When Ru2RhAl3 (No. 123) is calculated with DFT-r2SCAN, the density of states at the Fermi level is 0.61 per eV per atom.
When Zr2V3Ge4 (No. 62) is calculated with DFT-r2SCAN, the calculated band gap is 0.00 eV.
When V2CrCo (No. 123) is calculated with DFT-r2SCAN (remark: metallic, and in good metals electrons carry most of the heat), the B/G is 1.80, the longitudinal elastic wave velocity (v_l) is 6.43 km/s, the transverse acoustic velocity is 3.63 km/s, the average sound velocity is 4.04 km/s, the T_Debye is 523 K and the amorphous limit of the lattice thermal conductivity is 1.4 W/m-K.
We ran r2SCAN+rVV10 on C12H17NS (No. 4) and found that its abs(C_Q) for S is 41.8 MHz and its highest pure quadrupole resonance frequency of sulfur is 22.3 MHz.
We ran r2SCAN+rVV10 on ordered Rb1.5Li0.5US3 (No. 12) and found that its average volume per atom is 27.0 A^3/atom.
When Y2Rh3Sb (No. 194) is calculated with DFT-r2SCAN, the B_0 is 143 GPa.
When Li4YSbO6 (No. 5) is calculated with r2SCAN shifted to the HSE06 gap, the refractive index n (λ → ∞) is 1.80, the high-frequency dielectric constant is 3.23, the index of refraction at 589 nm is 1.82, the long-wavelength birefringence is 0.042, the optical birefringence at 589 nm is 0.044 and the reciprocal dispersive power is 46.
When CaCu2V2O8 (P21/c) is calculated with DFT-r2SCAN, the ΔE to next VB (same spin) is 0.00 eV.
When Y6SnP3S2 (C2/m) is calculated with DFT-r2SCAN, the average Bader volume per Y atom is 15.6 Å3, the average Bader volume per Sn atom is 37.9 Å3, the average Bader volume per P atom is 30.9 Å3 and the average Bader volume per S atom is 29.3 Å3.
When FePd12Ag3 (No. 123) is calculated with DFT-r2SCAN, the calculated band gap is 0.00 eV.
We ran DFT-r2SCAN on LaY3Mn4Si4 (No. 99) and found that its B_0 is 79 GPa.
When ordered Li3Mg0.2Cd0.8 (No. 123) is calculated with DFT-r2SCAN, the Cd 4d PDOS at E_F (states/eV/Cd atom) is 0.004.
We ran DFT-r2SCAN on Sc3ZnN (No. 65) and found that its average Sc Bader charge is 1.38 e, its average Zn Bader charge is -2.06 e and its average N Bader charge is -2.06 e.
We ran DFT-r2SCAN on CaMgRh (Pnma) and found that its shortest Mg–Rh bond length is 2.69 Å and its shortest Ca–Rh bond length is 3.01 Å.
When CaIr3Si2 (No. 74) is calculated with DFT-r2SCAN, the 5d orbital population per Ir atom (occupied states) is 8.2, the occupied Ir 5d band center relative to the Fermi level is -3.02 eV, the 3p orbital population per Si atom (occupied states) is 2.9 and the occupied Si 3p band center relative to the Fermi level is -4.65 eV.
When C4H10Cl2NOP (No. 14) is calculated with r2SCAN + spin-orbit coupling, the band gap E_g including spin-orbit coupling (r2SCAN) is 4.85 eV.